Computed values

HoMn6Sn6 in P6/mmm by r²SCAN (remark: 4f moments left out) -> logarithmic volume derivative of the magnetic moment 0.90, bulk modulus 63.4 GPa
Ni3Cu in C2/m by r²SCAN -> logarithmic volume derivative of the magnetic moment 0.97, bulk modulus 203 GPa
Hf3Zr3FeGa2 in P-62m by r²SCAN -> logarithmic volume derivative of the magnetic moment 5.20, bulk modulus 109 GPa
LaScRuO6 in P312 by r²SCAN -> logarithmic volume derivative of the magnetic moment 0.07, bulk modulus 131 GPa
Ti10MnSb5 in I422 by r²SCAN -> logarithmic volume derivative of the magnetic moment 2.59, bulk modulus 118 GPa
NiPtGeO6 in P-31c by r2SCAN+U -> logarithmic volume derivative of the magnetic moment 0.00, bulk modulus 152 GPa
Sc2HfFe9 in R-3m by r²SCAN -> logarithmic volume derivative of the magnetic moment 0.87, bulk modulus 132 GPa
Fe5CuAl6 in Cmmm by r²SCAN -> logarithmic volume derivative of the magnetic moment 1.13, bulk modulus 136 GPa
La5ScMg4 in P4/mmm by r²SCAN -> logarithmic volume derivative of the magnetic moment 3.79, bulk modulus 34.2 GPa
NbTe2 in R3m by r2SCAN+rVV10 -> logarithmic volume derivative of the magnetic moment 1.85, bulk modulus 28.7 GPa
CrRh6Al in P4/mmm by r²SCAN -> logarithmic volume derivative of the magnetic moment 2.25, bulk modulus 236 GPa
Zr3Ti2In3 in P63/mcm by r²SCAN -> logarithmic volume derivative of the magnetic moment 1.82, bulk modulus 104 GPa
MgTi2MnRh2Al2 in P-4m2 by r²SCAN -> logarithmic volume derivative of the magnetic moment 0.71, bulk modulus 142 GPa
La3Fe2Sn4 in C2/m by r²SCAN -> logarithmic volume derivative of the magnetic moment 0.39, bulk modulus 62.6 GPa
HfZrCoCu in Amm2 by r²SCAN -> logarithmic volume derivative of the magnetic moment 3.03, bulk modulus 135 GPa
VWSn in I4/mmm by r²SCAN -> logarithmic volume derivative of the magnetic moment 2.58, bulk modulus 151 GPa
ScCo6Zn6 in Immm by r²SCAN -> logarithmic volume derivative of the magnetic moment 0.65, bulk modulus 133 GPa
FeZn5 in Cmmm by r²SCAN -> logarithmic volume derivative of the magnetic moment 0.94, bulk modulus 109 GPa
Ca2ScRhO6 in P21/c by r²SCAN -> logarithmic volume derivative of the magnetic moment 0.08, bulk modulus 167 GPa
Sc12Fe6Sn in Im-3 by r²SCAN -> logarithmic volume derivative of the magnetic moment 1.22, bulk modulus 72.3 GPa
PdCrTe4 in P2/m by r2SCAN+rVV10 -> logarithmic volume derivative of the magnetic moment 0.36, bulk modulus 43.2 GPa
NbMnPt6 in P4/mmm by r²SCAN -> logarithmic volume derivative of the magnetic moment 0.18, bulk modulus 245 GPa
Sr3PtO6 in R-3 by r²SCAN -> logarithmic volume derivative of the magnetic moment 0.01, bulk modulus 95.6 GPa
Ba4In3Ge in Pmm2 by r²SCAN -> logarithmic volume derivative of the magnetic moment 0.28, bulk modulus 25.2 GPa
Sc2Ni2Rh4B in I4/mmm by r²SCAN -> logarithmic volume derivative of the magnetic moment 1.30, bulk modulus 197 GPa
ZnAlCrS4 in Imma by r²SCAN -> logarithmic volume derivative of the magnetic moment 0.34, bulk modulus 95.1 GPa
CrMnB in C2/m by r²SCAN -> logarithmic volume derivative of the magnetic moment 3.19, bulk modulus 171 GPa
Sr5MgZn2 in I4/mcm by r²SCAN -> logarithmic volume derivative of the magnetic moment -2.23, bulk modulus 18.7 GPa
Ba3YSn2O9 in P-3m1 by r²SCAN -> logarithmic volume derivative of the magnetic moment 0.28, bulk modulus 137 GPa
Co2AlSi in Fm-3m by r²SCAN -> logarithmic volume derivative of the magnetic moment 1.08, bulk modulus 220 GPa
Ba2CuTeO6 in P-1 by r²SCAN -> logarithmic volume derivative of the magnetic moment 0.17, bulk modulus 92.1 GPa
Ti3B2 in P4/mbm by r²SCAN -> logarithmic volume derivative of the magnetic moment 1.76, bulk modulus 177 GPa